Calculated properties

- H2SO4 in C2/c: diffusion Monte Carlo on cohesion (with LDA's fixed nodes, against r2SCAN+rVV10) ΔE_coh (DMC − DFT) -0.13 eV atom⁻¹
- lutetium hydroxide (Lu(OH)3) in P6322: r2SCAN+D4 magnetization M 0.0 Bohr magnetons per atom
- Na3Fe4As4 in P4mm: r2SCAN cell volume per atom 20 A^3/atom
- W2CoNiSi2 in Ama2: r2SCAN magnetization M 0.1 Bohr magnetons per atom